DFT results

MS1 predicts that C-site N in cubic Y₆In₂C (yttrium indium carbide) (space group Fm-3m) (substituted fraction x = 1/4) (remark: doubtful: it includes the strain energy of another functional's geometry) has a substitutional energy of -1.89 eV. PET-MAD-S 1.6 (machine-learned potential) predicts that N-site Si (site 3 of 6) in monoclinic ordered Sc₀.₅Al₀.₅N (space group Pm) (substituted fraction x = 1/12) has a substitutional energy of 9.11 eV. HSE06+D3(BJ) gives W substituting for Nb in PdNb2S6 (space group C2/m) (1 in 6) (remark: doubtful: it includes the strain energy of another functional's geometry) a substitutional energy of 1.86 eV. HSE06 hybrid DFT gives Ca-site Ta in tetragonal SrCaRh₂Ge₂ (strontium calcium rhodium germanide) (space group P4mm) (substituted fraction x = 1/4) a substitutional energy of 2.04 eV. r2SCAN+SOC gives Ga-site Si (site 1 of 3) in tetragonal Sr₂Ir₃PtGa₄ intermetallic (space group P-4m2) (substituted fraction x = 1/16) a substitutional energy of -0.48 eV. HSE06 hybrid DFT predicts that C-site N (next to 3 Mn and 3 Ti) in trigonal MnTi₃C₂As₂ (space group P3m1) (substituted fraction x = 1/8) (remark: doubtful: it includes the strain energy of another functional's geometry) has a substitutional energy of -1.36 eV. r2SCAN+SOC gives As-site Al in hexagonal LaPtAs (lanthanum platinum arsenide) (space group P6₃/mmc) (substituted fraction x = 1/12) (remark: doubtful: it includes the strain energy of another functional's geometry) a substitutional energy of 1.27 eV. PET-OMAD-S (machine-learned potential) gives Zn-site Au (4-fold site) in orthorhombic Sr₂Pt₄Zn₃Ga intermetallic (space group C222) (substituted fraction x = 1/9) a substitutional energy of 0.65 eV.